DFT-PBEsol run on ZrPd2Ag [P4/mmm], (110)-oriented surface, film 4.8 angstroms in thickness (remark: doubtful) finished: work function = 4.3 eV
MGGAC run on Nb2W5 [R-3m], (0001) surface, 12.9 Å film finished: work function = 4.3 eV
DFT-PBEsol run on Au3InSb2 [I4/mmm], (100)-oriented surface, film 4.0 angstroms in thickness (remark: doubtful) finished: work function = 4.8 eV
GAM run on Fe4Ni, (10-11)-oriented film, film thickness ~8 Å, {733}-oriented with respect to the parent cubic axes, Ru in place of the outermost Fe finished: work function = 4.3 eV
DFT-HSE06 run on Hf2NiCu3Al2 [P3m1], (11-20) surface, 8.3 Å film finished: work function = 4.5 eV
r2SCAN+D3(BJ)+SOC run on VMo [P4/nmm], (100) surface, 12.2 Å film finished: work function = 3.9 eV
DFT-PBEsol run on BaRh2In [P63/mmc], (10-10) surface, 8.0 Å film finished: work function = 3.2 eV
DFT-PBEsol run on MnIr3Al2 [P-3m1], (10-10)-oriented surface, film 3.7 angstroms in thickness finished: work function = 4.7 eV